Relaxed structures from a DFT study of these cases:
- an O vacancy with added Cl near the interface of SiO2 on Si3N4
- an O vacancy near the interface of SiO2 on Si3N4

They can include metastable forms and reference structures, such as a clean host or a free molecule. Learned potentials proposed many of the starting structures, and made any amorphous part.

A periodic cell (ClH11N81O74Si97, net moment 1 μB), relaxed in r2SCAN:
264
Lattice="11.3 0 0 0 11.3 0 0.0291 0.0511 25.4063" pbc="T T T"
O 6.301 10.142 0.127
Si 6.872 8.623 0.23
N 1.796 6.467 0.327
Si 3.214 9.731 0.3
O 10.508 10.586 0.311
O 8.999 5.898 0.354
N 10.72 7.861 0.411
Si 9.631 2.248 0.673
O 4.995 5.921 0.778
N 4.186 8.363 0.8
O 11.085 2.94 0.922
N 1.674 9.265 0.864
Si 1.155 2.009 1.042
Si 6.127 4.797 1.068
N 3.777 11.146 1.082
N 8.303 3.095 1.278
Si 3.481 3.825 1.31
Si 5.51 10.911 1.274
Si 10.013 6.612 1.394
N 6.268 1.038 1.609
O 2.56 2.532 1.654
N 5.09 3.51 1.712
N 9.263 0.863 1.813
N 6.631 7.963 1.813
Si 1.528 6.125 1.948
Si 10.622 11.122 1.874
N 11.207 5.499 1.983
Si 7.777 1.594 2.066
N 0.68 0.876 2.205
N 2.72 4.958 2.324
N 7.114 5.28 2.415
Si 5.032 8.41 2.359
Si 1.305 9.185 2.563
Si 5.52 2.156 2.717
Si 8.041 3.891 2.791
N 10.982 9.764 2.844
N 5.207 10.049 2.791
Si 7.399 6.923 2.935
N 9.156 7.107 2.882
H 10.269 9.048 2.938
Si 3.758 11.014 2.878
N 1.477 7.534 3.061
N 7.078 2.547 3.403
Si 10.985 4.605 3.436
H 3.631 6.864 3.439
N 2.385 10.174 3.502
N 4.308 1.261 3.626
N 0.884 3.416 3.727
N 9.498 3.833 3.722
N 4.405 7.469 3.664
Si 0.711 1.686 3.819
Si 2.388 4.234 3.84
H 9.726 1.85 4.079
N 10.468 1.269 4.436
Si 9.665 6.712 4.518
N 11.166 5.983 4.625
N 6.828 7.368 4.564
N 2.419 5.659 4.725
Si 1.344 6.909 4.711
N 1.959 1.13 4.896
N 3.435 3.514 4.985
Si 3.525 1.851 5.101
N 8.447 5.541 5.093
Si 5.242 7.189 5.135
Si 1.893 10.703 5.089
H 7.424 2.447 5.196
Si 9.04 4.008 5.446
N 0.328 10.392 5.664
Si 10.285 0.296 5.77
N 9.273 7.766 5.834
Si 7.792 6.828 5.903
N 8.076 2.696 5.951
Si 3.307 4.976 5.956
N 4.87 5.649 6.006
N 1.847 7.689 6.201
N 3.073 10.132 6.23
N 8.924 10.668 6.263
H 10.855 4.993 6.371
H 5.55 10.662 6.416
N 5.061 8.258 6.525
N 4.173 1.524 6.681
N 10.175 4.296 6.654
Si 3.353 8.509 6.78
Si 9.3 9.07 6.884
Si 4.279 11.121 6.966
N 10.744 0.843 7.301
N 2.279 5.158 7.371
Si 5.796 5.254 7.418
N 7.01 6.534 7.375
Si 0.362 10.627 7.372
Si 7.476 2.475 7.54
N 6.068 3.528 7.637
Si 1.821 6.784 7.735
N 7.7 9.145 7.729
Si 7.987 10.883 7.743
Si 6.333 8.118 7.811
N 6.805 0.86 7.904
N 10.769 9.271 7.95
Si 4.678 2.54 8.084
N 1.633 0.194 8.151
Si 10.258 3.784 8.246
N 0.592 3.146 8.269
N 3.162 7.683 8.313
Si 0.531 1.482 8.407
N 8.93 2.705 8.503
Si 1.963 4.051 8.633
N 4.218 10.84 8.695
N 4.899 5.524 8.834
N 3.273 3.077 8.887
N 0.59 6.941 8.954
Si 5.672 0.367 9.229
N 8.895 11.151 9.177
Si 0.24 8.597 9.311
Si 4.296 7.001 9.422
N 5.623 8.117 9.406
Si 2.601 10.961 9.441
Si 9.396 1.455 9.592
N 10.234 4.837 9.601
H 5.269 4.964 9.594
N 5.109 1.854 9.708
N 1.695 9.548 9.889
N 11.085 1.269 9.973
H 9.365 4.858 10.114
N 1.718 4.81 10.175
Si 0.257 5.723 10.217
N 6.484 10.635 10.261
Si 3.583 2.29 10.426
N 2.412 0.992 10.675
Si 8.073 11.138 10.675
Si 5.937 9.098 10.76
N 10.905 8.673 10.905
N 8.424 1.553 10.981
N 3.864 6.492 11.025
H 8.829 6.98 11.057
Si 0.65 0.893 11.379
Si 2.945 5.01 11.355
Si 1.171 9.213 11.481
N 3.703 3.47 11.725
O 7.205 8.726 11.739
Si 9.982 7.52 11.784
N 4.502 9.157 11.825
N 11.189 6.24 11.857
N 8.743 10.727 12.23
Si 3.766 7.651 12.296
N 0.92 10.686 12.297
N 2.044 8.023 12.415
Si 9.088 1.144 12.482
N 10.773 1.635 12.593
O 2.261 5.413 12.791
O 5.575 4.831 12.925
Si 1.174 6.608 12.946
Si 7.431 9.891 12.981
N 6.191 11.199 12.98
Si 4.563 3.576 13.276
N 9.645 8.164 13.339
Si 5.107 9.93 13.28
H 10.118 9.058 13.437
Cl 3.298 0.377 13.744
O 8.141 1.656 13.716
O 5.544 2.374 13.671
N 4.652 7.129 13.773
Si 6.011 6.031 13.921
O 7.454 6.826 13.919
Si 1.427 10.766 13.899
Si 6.591 1.206 13.982
O 1.256 2.966 14.141
Si 0.022 1.935 14.161
O 0.871 6.854 14.536
O 3.606 3.735 14.635
Si 8.45 7.988 14.557
O 0.544 0.49 14.735
O 1.489 9.413 14.705
N 7.669 9.515 14.7
N 4.885 9.607 14.98
O 10.275 2.425 15.272
O 6.195 5.2 15.314
Si 4.531 7.969 15.291
Si 2.245 3.251 15.407
O 6.444 0.573 15.49
Si 1.528 7.998 15.49
Si 6.371 10.239 15.68
O 3.06 7.681 15.875
O 9.142 7.765 15.996
O 2.381 1.829 16.235
O 1.483 4.31 16.43
O 5.636 7.42 16.37
Si 6.331 5.981 16.721
Si 10.229 2.067 16.849
O 10.499 5.77 16.833
O 0.799 8.214 16.904
O 8.733 1.59 17.152
O 0.048 1.001 17.302
O 7.824 6.094 17.346
Si 9.307 6.774 17.256
O 6.229 9.985 17.284
Si 1.652 0.896 17.395
Si 0.214 4.663 17.429
O 1.925 10.573 17.485
O 10.573 3.385 17.695
O 5.458 5.133 17.74
Si 1.192 9.246 18.111
O 4.678 2.792 18.352
Si 7.969 1.81 18.552
O 7.276 3.275 18.596
Si 5.843 10.789 18.644
O 4.372 0.158 18.744
O 6.819 0.74 18.747
O 2.255 1.574 18.74
Si 5.791 3.913 18.73
O 9.672 7.481 18.684
O 11.065 9.701 18.731
O 0.662 5.161 18.888
Si 3.827 1.643 19.121
O 2.077 8.405 19.206
Si 9.967 8.832 19.552
O 9.062 1.496 19.693
O 8.548 9.565 19.773
O 6.025 9.86 19.965
O 5.72 4.615 20.176
O 3.83 6.562 20.201
Si 0.757 4.986 20.495
Si 2.506 7.476 20.486
O 3.941 2.116 20.661
O 1.851 3.812 20.71
Si 7.373 9.847 20.87
O 1.323 6.448 20.963
Si 4.83 5.614 21.081
O 10.609 8.74 21.052
Si 8.981 0.994 21.23
O 10.663 4.548 21.264
Si 3.141 3.241 21.503
O 7.682 11.329 21.5
O 10.255 0.067 21.588
O 2.902 8.466 21.717
O 8.962 2.415 22.013
O 3.987 4.546 21.974
O 5.793 6.539 21.966
O 7.279 8.713 22.021
Si 10.846 9.962 22.125
Si 10.049 3.553 22.437
O 1.125 10.267 22.353
O 2.664 2.446 22.801
Si 6.812 7.398 22.871
O 11.287 2.67 22.966
Si 2.195 9.212 22.955
O 8.094 6.478 23.264
O 10.131 9.469 23.484
Si 1.404 2.922 23.662
O 9.343 4.327 23.679
O 1.445 4.606 23.731
O 1.278 8.148 23.775
O 3.674 6.542 23.986
O 3.224 9.835 24.054
Si 8.334 5.355 24.423
N 6.11 7.781 24.384
Si 2.537 5.496 24.559
H 9.535 1.814 24.708
O 1.495 1.861 24.887
O 6.919 4.758 25.001
Si 4.699 7.163 25.12
Si 9.963 9.267 25.073
O 3.355 4.232 25.167
O 8.443 8.883 25.336
Si 1.076 7.987 25.367

A periodic cell (ClH11N81O74Si97, charge -1), relaxed in r2SCAN:
264
Lattice="11.3 0 0 0 11.3 0 0.0291 0.0511 25.4063" pbc="T T T"
O 6.325 10.148 0.111
Si 6.886 8.625 0.23
N 1.819 6.482 0.324
Si 3.232 9.747 0.293
O 10.514 10.592 0.32
O 9.017 5.918 0.36
N 10.741 7.87 0.415
Si 9.665 2.264 0.682
O 5.003 5.937 0.783
N 4.206 8.38 0.796
O 11.119 2.961 0.918
N 1.693 9.281 0.859
Si 1.179 2.018 1.05
Si 6.141 4.819 1.081
N 3.804 11.162 1.059
N 8.335 3.115 1.268
Si 3.502 3.837 1.302
Si 5.537 10.928 1.255
Si 10.036 6.624 1.405
N 6.298 1.057 1.579
O 2.59 2.539 1.642
N 5.112 3.526 1.702
N 9.292 0.884 1.823
N 6.652 7.971 1.814
Si 10.645 11.134 1.885
N 11.236 5.514 1.978
Si 1.556 6.144 1.951
Si 7.802 1.614 2.055
N 0.7 0.888 2.207
N 2.741 4.968 2.311
N 7.136 5.297 2.419
Si 5.057 8.43 2.363
Si 1.336 9.201 2.566
Si 5.546 2.169 2.699
Si 8.07 3.909 2.787
N 11.011 9.775 2.848
N 5.238 10.072 2.77
Si 7.428 6.94 2.949
N 9.184 7.118 2.889
Si 3.785 11.036 2.861
H 10.299 9.061 2.96
N 1.513 7.551 3.06
N 7.101 2.563 3.384
Si 11.019 4.619 3.435
H 3.659 6.907 3.48
N 2.417 10.197 3.483
N 4.338 1.277 3.593
N 0.918 3.428 3.718
N 9.53 3.852 3.707
N 4.445 7.507 3.682
Si 0.744 1.698 3.832
Si 2.422 4.248 3.832
H 9.753 1.829 4.127
N 10.516 1.269 4.468
Si 9.701 6.718 4.53
N 11.207 5.996 4.616
N 6.874 7.395 4.572
N 2.461 5.672 4.712
Si 1.388 6.923 4.72
N 2.008 1.147 4.878
N 3.49 3.533 4.954
Si 3.572 1.87 5.081
N 8.477 5.551 5.099
Si 1.946 10.719 5.091
H 7.485 2.435 5.169
Si 5.289 7.231 5.158
Si 9.081 4.015 5.439
N 0.403 10.41 5.694
Si 10.364 0.3 5.82
N 9.326 7.767 5.846
N 8.145 2.679 5.915
Si 3.361 4.989 5.941
Si 7.837 6.849 5.918
N 4.911 5.688 5.998
H 5.631 10.725 6.092
N 1.906 7.689 6.206
N 3.131 10.136 6.198
N 9.009 10.651 6.276
H 10.92 4.974 6.361
N 5.123 8.298 6.548
N 4.253 1.525 6.62
N 10.232 4.281 6.628
Si 3.406 8.531 6.801
Si 4.427 11.106 6.829
Si 9.385 9.063 6.913
N 10.809 0.83 7.355
N 2.347 5.135 7.356
Si 5.848 5.264 7.402
N 7.05 6.556 7.386
Si 0.449 10.639 7.418
Si 7.521 2.464 7.5
N 6.122 3.545 7.535
Si 1.888 6.76 7.73
Si 8.075 10.884 7.744
N 6.878 0.825 7.813
N 7.772 9.145 7.756
Si 6.386 8.142 7.855
Si 4.744 2.549 8.025
N 10.848 9.264 7.953
N 0.652 3.126 8.228
Si 10.315 3.754 8.221
N 1.685 0.193 8.254
N 3.229 7.657 8.305
Si 0.557 1.471 8.523
N 8.948 2.716 8.481
N 4.385 10.743 8.515
Si 2.027 4.005 8.617
N 4.966 5.514 8.833
N 3.341 3.034 8.873
N 0.641 6.92 8.919
Si 5.733 0.348 9.141
N 8.922 11.18 9.213
Si 0.338 8.581 9.307
Si 4.346 6.979 9.434
Si 2.784 10.897 9.44
N 5.665 8.113 9.468
Si 9.389 1.51 9.635
N 5.303 1.897 9.574
N 10.268 4.832 9.556
H 5.31 4.921 9.58
N 1.791 9.486 9.9
N 11.044 1.419 10.055
N 1.755 4.805 10.131
H 9.413 4.811 10.092
Si 0.293 5.709 10.173
N 6.479 10.638 10.28
Si 3.765 2.172 10.381
N 3.047 0.7 10.654
Si 8.052 11.182 10.673
Si 5.882 9.138 10.818
N 10.924 8.664 10.858
N 8.311 1.597 10.965
N 3.876 6.472 11.021
H 8.814 7.021 11
Si 2.957 4.961 11.323
Si 1.152 9.293 11.486
Si 0.587 1.535 11.605
N 3.746 3.441 11.669
Si 9.994 7.525 11.72
N 11.187 6.23 11.81
O 7.028 8.746 11.943
N 4.462 9.15 11.905
Si 3.728 7.611 12.299
N 0.747 10.685 12.318
N 8.662 10.809 12.265
Si 8.881 1.256 12.523
N 2.032 8.03 12.452
N 10.429 1.846 12.736
O 2.253 5.396 12.752
Si 1.161 6.595 12.912
O 5.596 4.698 12.978
Si 7.436 9.942 13.009
N 6.074 11.06 13.053
Si 4.467 3.525 13.259
N 9.585 8.162 13.275
Si 4.662 10.174 13.273
H 10.11 9.022 13.42
Cl 3.177 0.343 13.744
O 5.303 2.224 13.686
N 4.633 7.024 13.748
O 7.886 1.685 13.751
Si 5.991 5.942 13.921
O 7.442 6.725 13.893
Si 1.135 10.74 13.884
Si 6.402 1.134 14.024
Si 11.158 2.048 14.213
O 1.077 3.101 14.265
O 0.785 6.831 14.501
Si 8.407 7.92 14.494
O 3.51 3.733 14.627
O 0.437 0.587 14.734
N 7.538 9.414 14.663
O 1.286 9.45 14.799
N 4.796 9.52 14.874
Si 4.45 7.889 15.218
O 10.166 2.494 15.4
Si 2.162 3.279 15.444
O 6.166 5.17 15.352
O 6.297 0.484 15.524
Si 1.423 7.981 15.461
Si 6.241 10.142 15.644
O 2.968 7.659 15.786
O 9.118 7.716 15.936
O 2.325 1.825 16.232
O 5.537 7.402 16.349
O 1.472 4.32 16.548
Si 6.264 5.987 16.732
Si 10.195 2.067 16.942
O 10.412 5.709 16.869
O 0.771 8.142 16.931
O 8.703 1.556 17.216
Si 9.252 6.769 17.237
O 11.306 0.969 17.336
O 6.105 9.911 17.261
Si 1.611 0.872 17.385
O 7.749 6.143 17.368
Si 0.169 4.655 17.499
O 1.896 10.546 17.473
O 10.581 3.349 17.836
O 5.403 5.138 17.766
Si 1.171 9.213 18.1
O 4.628 2.775 18.341
Si 7.903 1.779 18.582
O 7.211 3.243 18.603
Si 5.785 10.739 18.626
O 6.775 0.681 18.726
O 2.216 1.545 18.738
Si 5.734 3.9 18.73
O 9.622 7.503 18.654
O 11.051 9.69 18.727
O 4.328 0.133 18.757
O 0.595 5.232 18.939
Si 3.784 1.624 19.115
O 2.057 8.393 19.215
Si 9.938 8.837 19.538
O 8.981 1.5 19.744
O 8.527 9.587 19.765
O 5.995 9.825 19.957
O 5.68 4.588 20.185
O 3.821 6.562 20.216
Si 0.731 5.006 20.533
Si 2.497 7.478 20.5
O 3.906 2.114 20.651
O 1.824 3.82 20.705
Si 7.345 9.836 20.863
O 1.324 6.454 21.017
O 10.572 8.736 21.044
Si 4.813 5.604 21.093
Si 8.938 0.983 21.271
O 10.644 4.552 21.304
Si 3.113 3.242 21.496
O 7.638 11.31 21.525
O 10.22 0.057 21.6
O 2.908 8.481 21.715
O 3.958 4.543 21.982
O 5.797 6.511 21.973
O 7.273 8.689 22.002
O 8.947 2.4 22.065
Si 10.829 9.952 22.121
O 1.112 10.261 22.331
Si 10.04 3.543 22.47
O 2.647 2.441 22.793
Si 6.816 7.383 22.871
O 11.286 2.665 22.983
Si 2.193 9.225 22.951
O 8.104 6.472 23.264
O 10.139 9.464 23.49
Si 1.404 2.922 23.676
O 9.347 4.322 23.711
O 1.45 4.606 23.741
O 1.286 8.159 23.775
O 3.686 6.549 23.983
O 3.225 9.853 24.043
Si 8.345 5.365 24.441
N 6.121 7.782 24.381
Si 2.549 5.503 24.56
H 9.573 1.815 24.722
O 1.509 1.856 24.892
O 6.926 4.779 25.011
Si 4.707 7.174 25.122
Si 9.976 9.271 25.084
O 3.375 4.239 25.156
O 8.458 8.877 25.331
Si 1.095 8.001 25.37

A periodic cell (ClH11N81O74Si97, net moment 1 μB), relaxed in r2SCAN:
264
Lattice="11.3 0 0 0 11.3 0 0.0291 0.0511 25.4063" pbc="T T T"
O 6.315 10.148 0.125
Si 6.879 8.627 0.236
N 1.809 6.477 0.329
Si 3.224 9.742 0.299
O 10.511 10.592 0.315
O 9.012 5.906 0.359
N 10.731 7.868 0.417
Si 9.648 2.259 0.682
O 4.999 5.932 0.786
N 4.196 8.375 0.805
O 11.101 2.955 0.927
N 1.684 9.276 0.864
Si 1.167 2.018 1.049
Si 6.135 4.811 1.078
N 3.792 11.158 1.074
N 8.318 3.107 1.277
Si 3.493 3.833 1.309
Si 5.525 10.923 1.269
Si 10.026 6.618 1.401
N 6.284 1.05 1.601
O 2.575 2.539 1.651
N 5.102 3.521 1.713
N 9.279 0.876 1.823
N 6.641 7.97 1.822
Si 10.634 11.13 1.879
N 11.224 5.51 1.985
Si 1.545 6.137 1.952
Si 7.791 1.605 2.066
N 0.691 0.886 2.21
N 2.733 4.966 2.323
N 7.125 5.291 2.423
Si 5.045 8.425 2.368
Si 1.32 9.196 2.565
Si 5.535 2.167 2.713
Si 8.056 3.902 2.792
N 10.997 9.772 2.847
N 5.223 10.065 2.787
Si 7.415 6.933 2.946
N 9.171 7.11 2.892
Si 3.773 11.029 2.872
H 10.284 9.057 2.95
N 1.498 7.546 3.063
N 7.092 2.557 3.403
Si 11.005 4.613 3.438
H 3.647 6.893 3.474
N 2.402 10.189 3.494
N 4.324 1.273 3.616
N 0.905 3.426 3.729
N 9.516 3.845 3.718
N 4.428 7.494 3.687
Si 0.731 1.696 3.828
Si 2.409 4.246 3.841
H 9.74 1.838 4.094
N 10.494 1.278 4.457
Si 9.684 6.712 4.529
N 11.19 5.992 4.626
N 6.857 7.38 4.578
N 2.447 5.672 4.723
Si 1.369 6.92 4.715
N 1.985 1.142 4.895
N 3.463 3.527 4.98
Si 3.551 1.863 5.096
N 8.467 5.542 5.111
Si 1.923 10.714 5.088
H 7.451 2.44 5.205
Si 5.273 7.211 5.156
Si 9.066 4.005 5.444
N 0.364 10.399 5.669
Si 10.324 0.304 5.794
N 9.301 7.766 5.846
Si 7.818 6.835 5.92
N 8.115 2.685 5.95
Si 3.34 4.987 5.953
N 4.899 5.666 6.017
N 1.879 7.698 6.205
N 3.116 10.136 6.207
H 5.614 10.694 6.278
N 8.968 10.662 6.276
H 10.903 4.97 6.353
N 10.222 4.273 6.633
N 5.1 8.277 6.554
N 4.224 1.526 6.659
Si 3.385 8.523 6.788
Si 9.341 9.065 6.899
Si 4.362 11.113 6.902
N 10.78 0.833 7.332
N 2.312 5.161 7.365
Si 5.832 5.26 7.425
N 7.037 6.549 7.397
Si 0.403 10.625 7.378
Si 7.522 2.47 7.544
N 6.115 3.536 7.623
Si 1.855 6.784 7.732
Si 6.366 8.132 7.85
N 7.742 9.149 7.76
Si 8.048 10.885 7.756
N 6.857 0.844 7.889
N 10.809 9.267 7.949
Si 4.724 2.543 8.059
N 1.673 0.177 8.154
N 0.641 3.129 8.243
Si 10.306 3.761 8.224
N 3.196 7.68 8.314
Si 0.573 1.465 8.453
N 8.974 2.693 8.507
Si 2 4.04 8.618
N 4.305 10.789 8.618
N 4.939 5.53 8.845
N 3.326 3.087 8.871
N 0.616 6.94 8.941
Si 5.714 0.349 9.191
N 8.936 11.159 9.206
Si 0.288 8.598 9.306
Si 4.319 6.998 9.43
Si 2.684 10.932 9.409
N 5.643 8.126 9.466
Si 9.453 1.468 9.632
N 10.252 4.84 9.562
H 5.295 4.957 9.603
N 5.18 1.851 9.659
N 1.749 9.523 9.886
N 11.136 1.314 10.026
H 9.413 4.769 10.118
N 1.73 4.811 10.151
Si 0.269 5.721 10.184
N 6.493 10.634 10.291
Si 3.648 2.247 10.385
N 2.614 0.889 10.613
Si 8.077 11.17 10.671
Si 5.89 9.132 10.819
N 10.921 8.693 10.889
N 8.393 1.573 10.975
N 3.86 6.492 11.025
H 8.81 7.054 11.001
Si 2.938 4.994 11.337
Si 0.757 1.129 11.492
Si 1.173 9.262 11.471
N 3.699 3.455 11.693
Si 9.984 7.539 11.739
N 11.173 6.245 11.821
O 7.026 8.729 11.95
N 4.458 9.177 11.905
N 8.712 10.76 12.242
Si 3.736 7.626 12.308
N 0.891 10.731 12.284
N 2.026 8.038 12.437
Si 9.003 1.198 12.51
N 10.599 1.699 12.676
O 2.244 5.416 12.77
O 5.596 4.729 12.942
Si 1.148 6.606 12.921
Si 7.476 9.924 13.005
N 6.126 11.062 13.037
Si 4.507 3.531 13.253
N 9.59 8.159 13.299
Si 4.728 10.168 13.286
H 10.127 9.003 13.473
O 5.4 2.245 13.617
O 7.995 1.643 13.73
N 4.642 7.045 13.745
Cl 3.254 0.38 13.759
Si 5.998 5.953 13.915
O 7.449 6.735 13.902
Si 1.251 10.757 13.893
Si 6.486 1.144 13.995
Si 11.236 2.007 14.174
O 1.178 3.034 14.19
O 0.798 6.849 14.508
Si 8.412 7.921 14.521
O 3.569 3.714 14.625
O 0.51 0.556 14.745
O 1.365 9.427 14.727
N 7.56 9.424 14.665
N 4.827 9.531 14.88
Si 4.481 7.898 15.23
O 10.23 2.479 15.334
O 6.163 5.163 15.333
Si 2.204 3.265 15.425
O 6.339 0.506 15.497
Si 1.457 7.983 15.47
Si 6.275 10.166 15.65
O 2.999 7.66 15.8
O 9.129 7.738 15.956
O 2.355 1.825 16.23
O 5.581 7.401 16.335
O 1.481 4.321 16.482
Si 6.292 5.973 16.722
O 10.458 5.742 16.845
Si 10.212 2.081 16.894
O 0.781 8.185 16.912
O 8.714 1.596 17.169
Si 9.279 6.77 17.244
O 0.021 0.989 17.312
O 7.784 6.116 17.339
O 6.117 9.928 17.255
Si 1.625 0.888 17.392
Si 0.197 4.666 17.466
O 1.904 10.561 17.468
O 10.586 3.372 17.772
O 5.426 5.14 17.757
Si 1.178 9.233 18.108
O 4.641 2.788 18.345
Si 7.929 1.791 18.555
O 7.229 3.252 18.603
Si 5.799 10.758 18.625
O 6.799 0.692 18.688
O 2.227 1.562 18.739
Si 5.753 3.907 18.736
O 9.642 7.495 18.662
O 11.053 9.696 18.725
O 4.342 0.151 18.75
O 0.635 5.21 18.911
Si 3.798 1.638 19.121
O 2.067 8.401 19.205
Si 9.947 8.836 19.546
O 9.012 1.487 19.705
O 8.53 9.573 19.764
O 6.005 9.84 19.949
O 5.694 4.605 20.184
O 3.824 6.568 20.212
Si 0.745 5.003 20.515
Si 2.5 7.483 20.496
O 3.919 2.119 20.658
O 1.838 3.823 20.704
Si 7.351 9.842 20.862
O 1.321 6.458 20.991
O 10.587 8.739 21.046
Si 4.818 5.614 21.094
Si 8.953 0.99 21.242
O 10.653 4.555 21.278
Si 3.123 3.246 21.503
O 7.648 11.325 21.499
O 10.227 0.059 21.591
O 2.901 8.484 21.715
O 8.954 2.412 22.023
O 3.969 4.549 21.982
O 5.794 6.528 21.974
O 7.268 8.706 22.01
Si 10.832 9.958 22.126
O 1.112 10.268 22.345
Si 10.041 3.552 22.448
O 2.648 2.446 22.796
Si 6.812 7.396 22.875
O 11.282 2.673 22.974
Si 2.191 9.225 22.956
O 8.098 6.484 23.268
O 10.129 9.465 23.488
Si 1.399 2.926 23.671
O 9.338 4.327 23.688
O 1.447 4.61 23.738
O 1.281 8.157 23.777
O 3.681 6.549 23.988
O 3.223 9.848 24.051
Si 8.338 5.364 24.432
N 6.115 7.785 24.388
Si 2.543 5.502 24.562
H 9.556 1.818 24.719
O 1.498 1.863 24.892
O 6.923 4.774 25.01
Si 4.703 7.172 25.127
Si 9.969 9.27 25.082
O 3.365 4.238 25.165
O 8.451 8.88 25.342
Si 1.086 7.996 25.371
